DFT results

When BeMgP4Si2 (space group I-4) is calculated with r2SCAN-L, the ΔHf is -0.42 eV/atom.